When an S-substituted two-Si-backed N dangling bond in the interface region of Si3N4 on polar GaN surfaces (2.5 Å inside the a-Si3N4 layer, measured from interface 2 with the N-face (000-1) of GaN) is calculated with HSE06 (remark: one site in one model; not checked against measurements), the passivation reaction energy (negative if exothermic) exchanging atoms with orthorhombic S8 and N2 molecules (Fermi level at mid-gap of GaN) is -1.39 eV.